| Crystal | Symmetry | Case | Functional | Remark | Result |
|---|---|---|---|---|---|
| SrBi6O4(PO4)4 | P-1 | interstitial O | HSE | further charges may be stable | trap level E_t − E_v (3+/2+) 0.75 eV; trap depth E_c − E_t (3+/2+) 4.18 eV; trap level E_t − E_v (2+/0) 0.96 eV; trap depth E_c − E_t (2+/0) 3.97 eV; trap level E_t − E_v (0/2-) 2.24 eV; trap depth E_c − E_t (0/2-) 2.70 eV |
| ottemannite Sn2S3 | Pnma | N on S's site, site 4c at 0.02 0.25 0.39 | HSE | - | trap level E_t − E_v (+/0) 0.15 eV; trap depth E_c − E_t (+/0) 1.18 eV; trap level E_t − E_v (0/-) 0.32 eV; trap depth E_c − E_t (0/-) 1.01 eV |